Task: estimate the PBEsol on HSE06 geometries result for Rh on Ti's site in rutile TiO2 [P42/mnm] (charge +1, spin 1, about Cs symmetry).
Answer: sum of O atomic spin populations 1.06 electrons, sum of Rh atomic spin populations 0.92 electrons and sum of Ti atomic spin populations 0.01 electrons

Q: What does HSE give for Y on Zr's site next to Y on Zr's site in monoclinic ZrO2 [P21/c] (charge -1, spin 1/2, about C1 symmetry) (remark: this charge is never the stable one)?
A: The sum of O atomic spin populations is 1.03 electrons, the sum of Y atomic spin populations is -0.01 electrons and the sum of Zr atomic spin populations is -0.02 electrons.